a freestanding ZrO2 membrane with (001) faces and 6 cation layers, derived from the polar oIII polymorph (Pca2_1) (polarized along c, with F⁻ adsorbates on the positive surface and fluorine substituted for oxygen on the negative, each at a coverage of 1 per 27 Å²) was studied in one-shot HSE06 on r2SCAN+rVV10 orbitals and geometries (remark: this method missed its lab check; the k-mesh can miss a band edge), where its E_vac − E_VBM(bulk) at the positive polar surface equals 7.34 eV and its ionisation potential from the bulk valence band maximum at the negatively polarised face equals 8.42 eV.
Within HSE06 on r2SCAN+rVV10 geometries, a t-Hf0.5Zr0.5O2 (110) slab in vacuum (P42/nmc, 6 cation layers) (indexed on a 3.6 × 3.6 × 5.2 Å cell, Hf and Zr in alternate planes, at +1.5% biaxial strain, bare, held to its symmetry) (remark: this method missed its lab check; keeps its phase only while its symmetry is held; the k-mesh can miss a band edge) is found to have a depth of the bulk valence band maximum below the average of the two surface vacuum levels of 8.72 eV.
a t-HfO2 (110) slab in vacuum (P42/nmc, 6 cation layers) (indexed with a = 3.6 Å, b = 3.6 Å, c = 5.2 Å, slab cell relaxed in plane at fixed symmetry, per-area values normalized to the as-cut area, no adsorbates) was studied in HSE06 on r2SCAN+rVV10 geometries (remark: not checked against measurements; keeps its phase only while its symmetry is held; the k-mesh can miss a band edge), where its average ionization potential of the two surfaces equals 8.47 eV, its EA (average of both surfaces) equals 3.24 eV and its theoretical band gap (counting any surface states) equals 5.2 eV.